* tetragonal AlZnMgCuS4 (I-4, No. 82): DFT (LDA) m_e* 0.21 m0